Re substitutional at the Zr site of freestanding single-layer 1T-ZrSe2 by HSE06 (remark: such sites, shapes and spins missed their lab check) => N_↑ − N_↓ (q = -2) 1 Bohr magnetons, minimum Re–Se distance for defect charge -2 2.54 Å, net Bader charge of Re in the -2 charge state 0.64 e
interfacial Si vacancy (V_Si) at SiO2/Si(001), model 3, 3.3 Å into the Si from interface 2, Si coordination 4 by HSE06 (remark: one site in one model; the defect moves or rebonds away from this site) => net spin magnetic moment in charge state 0 0.00 Bohr magnetons, minimum silicon–silicon separation across the vacancy in the 0 charge state 2.48 Å
molybdenum adatom on free-standing monolayer hexagonal BN by HSE06 (remark: such sites, shapes and spins missed their lab check) => N_↑ − N_↓ (q = -1) 5 Bohr magnetons, minimum Mo–B distance for defect charge -1 4.18 Å, net Bader charge of Mo in the -1 charge state -0.71 e
H interstitial close to the Si(001)/Al2O3 interface, 7.9 Å into the Si from interface 2, the lower (001) face of Si against Al2O3, bonded to 2 Si at charge +1, bonded to 1 Si at charge -1 by HSE06 (remark: one site in one model) => net spin magnetic moment in charge state 0 1 Bohr magnetons, shortest bond length of the H atom, to Si, charge state 0 1.626 Å, IAO charge on the hydrogen atom (q = 0) -0.11 e, Hirshfeld spin on the main spin-bearing atom, Si, q = 0 0.19 Bohr magnetons
Sb on Ga's site in free-standing monolayer GaS by HSE06 (remark: such sites, shapes and spins missed their lab check) => N_↑ − N_↓ (q = -2) 0.0 Bohr magnetons, minimum Sb–S distance for defect charge -2 2.52 Å, net Bader charge of Sb in the -2 charge state 0.09 e
oxygen vacancy with added nitrogen near the interface between HfO2 and (001) silicon, 0.3 Å into the amorphous HfO2 from interface 1, the upper (001) face of Si against HfO2 by HSE06 (remark: one site in one model) => net spin magnetic moment in charge state +1 0.00 Bohr magnetons, shortest bond length of the N atom, to Si, charge state +1 1.751 Å, IAO charge on the nitrogen atom (q = +1) -1.04 e
a C dangling bond (backed by three C, a C on a Si site of the top layer) with added OH near the interface of SiO2 on the polar faces of 4H-SiC (model 4), 1.1 Å into the 4H-SiC from interface 1, the Si face, (0001), of 4H-SiC against SiO2 by HSE06 (remark: one site in one model) => net spin magnetic moment in charge state 0 0.00 Bohr magnetons
Se interstitial inside the layer of free-standing monolayer 2H-WSe2 by HSE06 (remark: the same atoms are lower as another defect; may be a broken-symmetry spin state; such sites, shapes and spins missed their lab check) => N_↑ − N_↓ (q = -1) 1 Bohr magnetons
defect complex of an oxygen vacancy and an added fluorine atom near the a-HfO2/a-In3GaZn2O8 heterointerface, 0.5 Å deep in a-In3GaZn2O8, measured from interface 1 by HSE06 (remark: one site in one model) => net spin magnetic moment in charge state +1 0.00 Bohr magnetons, shortest bond length of the F atom, to Zn, charge state +1 1.99 Å, IAO charge on the fluorine atom (q = +1) -0.59 e
single chlorine atom on a suspended graphene membrane with one six-membered ring removed and the 6 pore-rim atoms replaced by nitrogen, translocation transition state by rev-vdW-DF2 on r2SCAN+rVV10 geometries => net magnetic moment 1.5 Bohr magnetons
an adatom of H on the Se face on free-standing monolayer WSSe (Janus 2H) by HSE06 (remark: the same atoms are lower as another defect; such sites, shapes and spins missed their lab check) => N_↑ − N_↓ (q = +1) 0.0 Bohr magnetons, minimum H–W distance for defect charge +1 1.76 Å, H height above the top atomic layer in charge state +1 0.10 Å, net Bader charge of H in the +1 charge state -0.06 e, N_↑ − N_↓ (q = 0) 1 Bohr magnetons, minimum H–Se distance for defect charge 0 1.56 Å
CH substituting for S in freestanding monolayer 2H-MoS2 by HSE06 (remark: such sites, shapes and spins missed their lab check) => N_↑ − N_↓ (q = 0) 1 Bohr magnetons, N_↑ − N_↓ (q = -1) 0.0 Bohr magnetons
an adatom of Na on free-standing monolayer 1T-SnS2 by HSE06 (remark: such sites, shapes and spins missed their lab check) => N_↑ − N_↓ (q = +1) 0.0 Bohr magnetons, minimum Na–S distance for defect charge +1 2.85 Å, Na height above the top atomic layer in charge state +1 1.94 Å, net Bader charge of Na in the +1 charge state 0.91 e, N_↑ − N_↓ (q = -1) 0.0 Bohr magnetons, minimum Na–S distance for defect charge -1 2.74 Å
C_Se substitutional impurity in unsupported Janus monolayer MoSSe with 2H structure by HSE06 (remark: such sites, shapes and spins missed their lab check) => N_↑ − N_↓ (q = -1) 1 Bohr magnetons, minimum C–Mo distance for defect charge -1 2.03 Å, net Bader charge of C in the -1 charge state -0.96 e
Mn interstitial inside the layer of free-standing monolayer 2H-WS2 by HSE06 (remark: the same atoms are lower as another defect; such sites, shapes and spins missed their lab check) => N_↑ − N_↓ (q = +1) 2 Bohr magnetons, minimum Mn–W distance for defect charge +1 2.24 Å, net Bader charge of Mn in the +1 charge state 0.66 e, minimum Mn–S distance for defect charge 0 2.23 Å, net Bader charge of Mn in the 0 charge state 0.85 e, minimum Mn–S distance for defect charge -1 2.23 Å
Ge vacancy near the interface of coherently strained Si0.75Ge0.25 on a Si(001) substrate, d_int = 7.6 Å in Si0.75Ge0.25 (interface #1), 1NN shell: 2 Ge, 2 Si by HSE06 (remark: one site in one model) => net spin magnetic moment in charge state -2 0.00 Bohr magnetons, minimum silicon–silicon separation across the vacancy in the -2 charge state 2.61 Å
atomic boron (one atom) on a freestanding monolayer h-BN nanosheet with a single N-site vacancy, TS for traversing the defect, its two faces distinct once relaxed, one named upper by convention by r2SCAN+rVV10 (remark: changing places with one of the sheet's atoms may be far easier) => net magnetic moment 0.00 Bohr magnetons
O-vacancy defect with H and F added, near the a-Al2O3/a-InGaZn4O7 heterointerface, 0.1 Å deep in a-Al2O3, measured from interface 1 by HSE06 (remark: one site in one model) => net spin magnetic moment in charge state +2 0.00 Bohr magnetons
N vacancy near the interface, SiO2 on Si3N4, 3-coordinated site (all Si) in amorphous Si3N4, 2.4 Å away from interface 2 by HSE06 (remark: one site in one model) => net spin magnetic moment in charge state -1 0.00 Bohr magnetons, minimum silicon–silicon separation across the vacancy in the -1 charge state 2.30 Å
N vacancy near the interface of Si3N4 on the polar faces of GaN, 4.0 Å into amorphous Si3N4 from interface 2 (N face, (000-1), of GaN), site bonded to 3 Si by HSE06 (remark: one site in one model) => net spin magnetic moment in charge state +1 0.00 Bohr magnetons, minimum silicon–silicon separation across the vacancy in the +1 charge state 2.57 Å
defect complex of an oxygen vacancy and an added sulfur atom near the a-SiO2/a-InGaZnO4 heterointerface, 0.8 Å deep in a-InGaZnO4, measured from interface 1 by HSE06 (remark: one site in one model) => net spin magnetic moment in charge state +3 1 Bohr magnetons, shortest bond length of the S atom, to O, charge state +3 1.564 Å, IAO charge on the sulfur atom (q = +3) 0.57 e, Hirshfeld spin on the main spin-bearing atom, S, q = +3 0.60 Bohr magnetons
Sn_Ga-H complex near the a-Al2O3/a-InGa3Zn2O8 interface, 0.7 Å deep in a-InGa3Zn2O8, measured from interface 1 by HSE06 (remark: one site in one model) => net spin magnetic moment in charge state +2 0.00 Bohr magnetons
H interstitial (H_i) near the interface, m-HfO2(001) on a-SiO2, on the a-SiO2 side, 1.5 Å from interface 1, bonds: 1 O at charge +1, 1 Hf and 1 Si at charge -1 by HSE06 (remark: one site in one model) => net spin magnetic moment in charge state +1 0.00 Bohr magnetons, shortest bond length of the H atom, to O, charge state +1 0.962 Å, IAO charge on the hydrogen atom (q = +1) 0.42 e
Al_In-H complex near the a-Al2O3/a-In3GaZn2O8 interface, 6.6 Å deep in a-In3GaZn2O8, measured from interface 1 by HSE06 (remark: one site in one model) => net spin magnetic moment in charge state +1 0.00 Bohr magnetons